DFT results

Crystal	Symmetry	System	Method	Remark	Result
wurtzite Al0.67Sc0.33N with 16.7% Y on the cation sublattice	-	cell and ions relaxed to zero stress, single Al24Sc16Y8N48 SQS cell	DFT-HSE06	the same calculation in r2SCAN+rVV10 missed its lab check	basal-plane high-frequency permittivity ε_∞,11, 3 ∥ c 5.08; high-frequency dielectric constant parallel to the c axis 5.27
reactant complex of the gas-phase reaction H2O + Si(OH)3(Si(OH)3) → SiH(OH)3 + Si(OH)4	-	singlet; second reactant: a molecular model of an oxygen vacancy, which is an Si-Si bond; surface modeled: silica	ωB97X-D3(BJ)	-	ΔS with respect to the free reactants at 298 K and 1 bar -135.7 J/(mol K); Hirshfeld charge of the first reactant fragment 0.04 e
fcc-Cu0.75Pd0.25 random alloy	-	-	DFT-r2SCAN	-	mean Bader charge of Pd -0.30 e; mean Bader charge of Cu 0.10 e
bare tungsten(110)	-	diethyl disulfide adsorbed, supercell area of 1.13 nm²	optB88-vdW//r²SCAN+rVV10	not checked against measurements; a lower, reacted state exists	ΔE_ads for the molecularly adsorbed state (negative = stable) -2.12 eV
am-SiO2 with a surface concentration of 4.1 Si-CH3 moieties per nm²	-	C atom (in a molecule with no bond to the surface; bonded to 3 H and Hf) of intact adsorbed Hf(MeCp)2Me(OMe), adsorbed at an areal density of 0.69/nm²	r²SCAN on r²SCAN+rVV10 geometries	one small patch, and a learned potential made the glass	ground-state Bader charge of C -0.37 e; Bader charge on C in the core-hole state, including the charge of the hole -1.20 e; increase in the adsorbate's Bader electron population with the core hole (an overestimate of the charge transfer) 0.03
AlH2Cp adsorbed on Al-terminated RuAl(100)	-	-	r²SCAN+rVV10//rev-vdW-DF2	the same calculation in rev-vdW-DF2 missed its lab check on binding energies	Gibbs adsorption energy within the harmonic approximation at 200 °C and 10 Pa -1.28 eV; Gibbs adsorption energy within the harmonic approximation at 300 °C and 10 Pa -0.99 eV; Gibbs adsorption energy within the harmonic approximation at 400 °C and 10 Pa -0.71 eV
the reaction TiCl4* → TiCl3* + Cl* on Si-terminated C54-TiSi2(111)	-	-	rev-vdW-DF2	this method puts whole depositions too far uphill	reaction energy E_rxn, non-interacting separate adsorbates -0.07 eV
(010)-oriented monoclinic HfO2 between two (001)-oriented TiN electrodes	-	N atom (bonded to 5 Ti at 2.03 to 2.11 Å; in the electrode's outer plane) in a stack	LAK ΔSCF on r²SCAN geometries	atoms' shifts narrowly missed their lab check; one small model of the interface; the stack has a lower, rebuilt form	N 1s binding energy relative to the Fermi level, calibrated to one measured line 396.55 eV; N 1s core-level shift (CLS) with respect to the mean line inside the electrode -0.42 eV
amorphous HfO2 film surface carrying 6.7 fluorine atoms per nm²	-	reaction HfI2* + F* + HI(g) → HfI3* + HF(g) at a top Hf atom (originally bonded to 5 F and 1 O), cell area 1.19 nm²	r²SCAN+rVV10	not checked against measurements; a state may be metastable; one patch of a glass that a learned potential made; the surface is metastable, as it has a lower form	energy of reaction for ligand uptake 0.50 eV
Ti-doped m-Hf0.5Zr0.5O2 (P21/c), 6.25 cat% Ti	-	polar-phase (111) in-plane lattice, ε_∥ = -2%, this phase in its lowest-energy epitaxial orientation, single quasirandom Hf15Zr15Ti2O64 supercell	r²SCAN+rVV10	the monoclinic phase is strongly distorted	volume per cation 34.22 Å3; in-plane film stress, averaged over the two in-plane directions (tensile > 0) -3.3 GPa
amorphous InGaZnO4	-	Ga atom (bonded to 5 O; 3.83 Å from the defect) at an O vacancy (charge +2; the missing O was bonded to 1 In and 3 Zn; nearest metals Zn at 2.0 Å, Zn at 2.1 Å, In at 2.3 Å, Zn at 2.6 Å and In at 3.2 Å)	DFT-r2SCAN	such values missed their lab check; a learned potential made the glass	gallium-71 quadrupolar coupling C_Q -20.1 MHz; quadrupolar asymmetry 0.50
SnNi2Sc2	#127	at the r2SCAN equilibrium geometry	PBEsol + Boltzmann transport with a constant mean free path	the same calculation in r2SCAN missed its lab check; the mean Hall coefficient's sign depends on the scattering that is assumed; so anisotropic that a polycrystal's value can lie far from the mean	ordinary low-field Hall coefficient R_H for B ∥ a at 295 K (negative for electrons) -0.078 ×10⁻¹⁰ m³/C; weak-field ordinary Hall constant at 295 K for a c-axis field (positive if hole-like) -2.45 ×10⁻¹⁰ m³/C; direction-averaged initial slope dρ_H/dB of the ordinary Hall resistivity at 295 K (negative if electron-like) -0.870 ×10⁻¹⁰ m³/C